single gas-phase pair of neutral Au and Tl atoms, for the lowest-energy unrestricted determinant found
functional: scalar-relativistic r2SCAN
mean-square total spin ⟨S²⟩ at a distance of 1.6 Å: 0.00
mean-square total spin ⟨S²⟩ at a distance of 1.8 Å: 0.00
mean-square total spin ⟨S²⟩ at a distance of 2 Å: 0.00
mean-square total spin ⟨S²⟩ at a distance of 2.2 Å: 0.00
mean-square total spin ⟨S²⟩ at a distance of 2.4 Å: 0.00

HfZrO<sub>4</sub> (P2<sub>1</sub>), point defect As<sub>O</sub>, ordered alloy, 2a site coordinated by 2 Zr, 1 Hf and 1 O at an average distance of 2.21 Å
functional: HSE06 hybrid DFT
remark: not checked against measurements
highest thermodynamically stable charge state: 7 e
minimum stable charge q<sub>min</sub>: -1 e